DFT results

YSc2Al3N6 [P2/m] was studied in HSE06, where its computed E_gap equals 1.9 eV.
Within LDA, TiCu [P4/mmm] is found to have a density of states within about 0.2 eV of the Fermi energy of 1.039 states/eV per atom and a ⟨vF⟩ of 4.261 10⁵ m/s.
the (11-20) Zr3NbC4 surface [R-3m] (8.2 Å thick film) was studied in PET-MAD-S 1.6 (machine-learned potential), where its γ_surf equals 3.4 J/m^2.
the (010) GeZrO4 surface [P21/m] (5.6 Å thick film) was studied in GGA-PBE, where its γ_surf equals 1.0 J/m^2.
AgO [P42/mmc] was studied in PBE+D4, where its density of states within about 0.4 eV of the Fermi energy equals 0.489 states/eV per atom.
Within LDA, the (101) facet of TlSe (thallium monoselenide) [I4/mcm] (10.3 Å thick film) (remark: doubtful: the cells may differ in a second way, such as a distortion that only some of them made, so their differences needn't come from the stated change) is found to have a conduction band minimum below the vacuum level of 4.7 eV.
A neutral Si vacancy defect (Vac(Si)) (4-fold site) in Si2CGe [Pmn21] (32-site supercell, all Δμ = 0 relative to the elemental phases) was studied in optB88-vdW (remark: doubtful: it includes the strain energy of another functional's geometry), where its formation energy equals -1.2 eV.
Within GGA-PBEsol, W2Mo [Fmmm] is found to have a cell parameter a of 3.146 angstrom, a unit cell dimension b of 4.454 angstrom, a lattice parameter c of 13.36 angstrom, a theoretical density of 16.45 g/cm^3, a mean distance to the closest neighbouring atom of 2.723 angstrom and a shortest interatomic contact of 2.723 angstrom.
A neutral Te vacancy defect (Vac(Te)) (site 2 of 2) in InTe (indium monotelluride) [P-6m2] (32-atom supercell, Te-rich conditions) was studied in PBE+D3(BJ) (remark: doubtful), where its formation energy equals 2.2 eV.
Within r²SCAN, a neutral Sb vacancy (site 1 of 5) in In3Al3AsSb5 [Pmm2] (24-atom cell, from the pure elements) is found to have a formation energy of 3.0 eV.
N substituting for O (next to 1 Si) in HfSiO4 [P-6m2] (1 in 24) was studied in GGA-PBEsol, where its cell parameter a equals 5.829 angstrom, its lattice parameter c equals 9.440 angstrom, its avg. dopant–NN distance equals 1.705 angstrom and its volumetric strain based on volume per atom equals 0.616 %.
Within LDA, the (100) facet of NbO2 (niobium dioxide) [C2/m] (6.2 Å thick film) is found to have a density of states within about 0.2 eV of the Fermi energy of 0.508 states/eV per atom.
Mg5ZnO6 [C2/m] was studied in r2SCAN+D3(BJ) (remark: doubtful: it includes the strain energy of another functional's geometry), where its ΔHf equals -2.8 eV/atom.
Within GGA-PBEsol, Hf3MoC4 [R-3m] is found to have a density of states within about 0.4 eV of the Fermi energy of 0.235 states/eV per atom.
Within GGA-PBE, a neutral O vacancy defect (Vac(O)) in CdFeO2 [R-3m] (28-atom supercell) is found to have an avg. 1NN radial relaxation around the defect (+ outward, − inward) of -0.273 angstrom and a largest displacement of a host atom of 0.281 angstrom.
Bi at the S position (Bi(S)) in ordered Ag2S0.5Se0.5 [Amm2] (substituted fraction x = 1/4) was studied in PBE+D3(BJ) (remark: doubtful), where its net spin magnetic moment per cell equals 0.111 μB and its largest local magnetic moment (spin contribution) equals 0.038 μB.